* dissociation of adsorbed SiHF2 into adsorbed SiF2 and H on Rh(111): harmonic transition-state theory on RPBE//rev-vdW-DF2 (remark: the saddle is mainly another motion than the bond's breaking) decadic logarithm of the forward rate coefficient in s⁻¹ at 200 °C 12.4, decadic logarithm of the forward rate coefficient in s⁻¹ at 300 °C 12.3, decadic logarithm of the forward rate coefficient in s⁻¹ at 400 °C 12.3, 300 °C reverse rate constant per site at unit coverages, log10(k/s⁻¹) 4.2